Calculated properties

crystal  case  theory  remark  core-electron binding energy shift ΔCEBE of In 3d from the In mean in the defect-free film [eV]
low-density amorphous InGaZnO4 (4.75 g/cm³)  In atom (neighbours O at 2.01, 2.05, 2.09 and 2.10 Å; nearest metal In at 3.22 Å; 2.15 Å from the defect) at an O vacancy (charge +2; the missing O was bonded to 2 In and 1 Ga; nearest metals In at 2.1 Å, In at 2.3 Å, Ga at 2.7 Å, Ga at 3.3 Å and Ga at 3.9 Å)  r2SCAN ΔSCF  not checked against measurements; a learned potential made the glass; without the cell's charged background, about 0.2 eV higher per unit of positive charge  0.29